Computed values

- bond cleavage in SiH3SiH2SiH2* yielding SiH2SiH2* and SiH3* on a hexagonal MoSi2(10-11) surface terminated by Si atoms: r2SCAN+rVV10//rev-vdW-DF2 (remark: not checked against measurements; a bond is so stretched that an adsorbate may be little more than its pieces) reaction energy relative to isolated adsorbed species, without coadsorbate interactions -1.11 eV
- free pair of neutral manganese and iodine atoms, lowest-energy electronic state found: scalar-relativistic r2SCAN energy difference ΔE between the second-lowest and lowest electronic configurations found at a separation of 0.4 Å 0.23 eV, energy difference ΔE between the second-lowest and lowest electronic configurations found at a separation of 0.5 Å 0.18 eV, energy difference ΔE between the second-lowest and lowest electronic configurations found at a separation of 0.6 Å 0.23 eV, energy difference ΔE between the second-lowest and lowest electronic configurations found at a separation of 0.7 Å 0.56 eV, energy difference ΔE between the second-lowest and lowest electronic configurations found at a separation of 1 Å 0.19 eV, energy difference ΔE between the second-lowest and lowest electronic configurations found at a separation of 1.1 Å 0.72 eV
- OH-terminated amorphous SiO2 (4.1 OH nm⁻²), Si atom (in SiH; bonded to H, and to 3 O of the surface) of the adsorbed product of the step O-H* + (O)2SiHCl* → (O)3SiH* + HCl (earlier: SiHCl3 binds at O-H and loses Cl as HCl, then the grafted group loses Cl as HCl to another O-H), surface coverage 0.69 nm⁻²: r2SCAN+rVV10 (remark: one small patch, and a learned potential made the glass; the surface is metastable, as it has a lower form; the product may have lower forms) bond distance R(Si–H) 1.46 angstrom, shortest adsorbate–surface Si–O distance 1.65 angstrom, maximum bond length r_max(Si–O_surf) 1.66 angstrom, vertical offset Δz from the highest non-H atom of the pre-adsorption surface -0.3 angstrom
- gas-phase dissociative electron attachment e⁻ + GeMe3(OH) → GeMe2(OH) + CH3⁻: B2GP-PLYP-D3(BJ)//ωB97X-D3(BJ) (remark: not checked against measurements) Eth (thermochemical, 0 K) 3.41 eV
- amorphous InGaZnO4, In atom (bonded to 5 O; 1.82 Å from the defect) at an O vacancy (charge 0; the missing O was bonded to 3 In; nearest metals In at 1.7 Å, In at 1.8 Å, In at 2.1 Å, Zn at 3.1 Å and In at 3.2 Å): r2SCAN (remark: such values missed their lab check, which had only other elements; a learned potential made the glass) QCC C_Q for In-115 -136 MHz, EFG asymmetry parameter η 0.78
- CaF2-type cobalt disilicide, r2SCAN lattice parameters and atomic positions: HSE06 + Boltzmann transport with a constant mean free path (remark: the same calculation in r2SCAN missed its lab check) 295 K ordinary Hall coeff. (low field, − for electrons, + for holes) 2.22 ×10⁻¹⁰ m³/C
- a 2-atom Re cluster on graphene, unreacted with the surface: r2SCAN+rVV10 (remark: this method missed its lab check) energy of the heaped or upright form less the flat-lying form -0.46 eV
- gas-phase reaction Hf(tBu)(OMe)3 → HfH(OMe)3 + Me2C=CH2: ωB97M(2)//PBE0-D3(BJ) (remark: not checked against measurements) enthalpy change of the reaction at 298 K 94.0 kJ/mol
- gas-phase dissociative ionization e⁻ + AlMe2(OtBu) → AlMe2 + OtBu⁺ (rearranged) + 2 e⁻: B2GP-PLYP-D3(BJ)//ωB97X-D3(BJ) (remark: not checked against measurements) Eth (thermochemical, 0 K) 10.94 eV
- freestanding nanosheet of polar Pmn2_1-phase HfO2 with (101) faces and 8 cation layers, indexed with a = 3.4 Å, b = 5.1 Å, c = 3.8 Å, no adsorbates, positive and negative faces defined by the polarization of the unrelaxed slab: one-shot HSE06 on r2SCAN+rVV10 orbitals and geometries (remark: not checked against measurements; the film left that phase as it relaxed, and what it became depends on the search) slab energy in excess of the bulk crystal divided by the total area of both surfaces 1.488 J m-2, relative energy with the bulk monoclinic (P21/c) phase set to zero 439.6 meV per cation
- gas-phase dissociation Zr(NH2)2(NMe2) → Zr(NH2)(NMe2) + NH2: ωB97M-V//ωB97X-D3(BJ) (remark: not checked against measurements; a ground state's spin is unsure; spin-contaminated) ΔE_diss(0 K) 4.49 eV
- fluorinated w-ZnO(10-10) (11.9 F/nm²), reaction Zn(acnac)* + F* → Zn vacancy + ZnF(acnac)(g) (acnac = 4-iminopent-2-en-2-olate) at a top Zn atom (originally bonded to 4 F and 1 O), 1.34 nm^2 surface supercell: RPBE//r2SCAN+rVV10 (remark: not checked against measurements; the surface is metastable, as it has a lower form) etch product desorption energy 0.15 eV